DFT results

r2SCAN+rVV10 gives amorphous As₄₈Se₅₂ (remark: a learned potential made the glass) a harmonic vibrational heat capacity per unit mass at 500 K of 0.318 J/g·K and a harmonic vibrational heat capacity per unit mass at 600 K of 0.320 J/g·K.